DFT results

A surface Zr atom (bonded to 6 O, and to N of the adsorbate; 1.6 Å below the adsorbate-free surface's top heavy atom) beside intact adsorbed N2H4 on hydroxylated monoclinic ZrO2(-111), with 4.5 bridging OH per nm² (coverage 0.75 per nm²) was studied in PBEsol ΔSCF on r²SCAN+rVV10 geometries (remark: its lab check passed, but had no case like this; its calibration, in a metal, may not carry over; less sure for a transition metal in a compound), where its binding energy E<sub>b</sub> of the zirconium 3d5/2 level with respect to the vacuum level of the surface without adsorbates (calibrated to one measured line) equals 185.54 eV.